According to rev-vdW-DF2, dicobalt hexacarbonyl tert-butylacetylene adsorbed on bare Mo(110) (molecularly adsorbed at 0.65 per nm²) (remark: partly dissociated, with a bond stretched by over 18%) has a shortest Co-Mo bond length between adsorbate and surface of 2.49 Å.